Relaxed structures from a DFT study of the gas-phase protolysis AlH(CH3)2 + CH3C(O)OH → Al(CH3C(O)O)(CH3)2 + H2

They can include metastable forms and fragments. Learned potentials proposed many of the starting structures.

A free molecule (1 Al, 4 C, 9 H and 2 O atoms, singlet), relaxed in ωB97X-D3(BJ):
16
pbc="F F F"
Al -0.787 0.113 0.229
C -2.13 0.414 -1.147
H -2.635 1.386 -1.013
H -2.917 -0.359 -1.118
H -1.697 0.406 -2.161
C -1.133 0.055 2.143
H -1.851 -0.743 2.399
H -1.57 1.003 2.503
H -0.216 -0.127 2.729
C 2.774 -0.399 -0.851
H 3.149 0.483 -1.384
H 3.371 -0.53 0.066
H 2.87 -1.306 -1.461
C 1.349 -0.193 -0.443
O 0.539 -1.17 -0.309
O 0.885 0.967 -0.181

The reactants' complex (1 Al, 4 C, 11 H and 2 O atoms, singlet), relaxed in ωB97X-D3(BJ):
18
pbc="F F F"
Al 0.291 0.605 -0.964
C 2.235 0.533 -1.184
H 2.635 -0.487 -1.047
H 2.752 1.189 -0.463
H 2.539 0.863 -2.193
C -0.717 2.284 -0.931
H -0.299 2.997 -0.2
H -0.698 2.785 -1.915
H -1.779 2.132 -0.671
H -0.492 -0.59 -1.82
C -0.872 -1.767 2.367
H -0.727 -2.856 2.392
H -0.206 -1.261 3.075
H -1.919 -1.561 2.64
C -0.644 -1.25 0.981
O -0.029 -0.185 0.781
O -1.143 -1.963 0.016
H -0.927 -1.467 -0.866
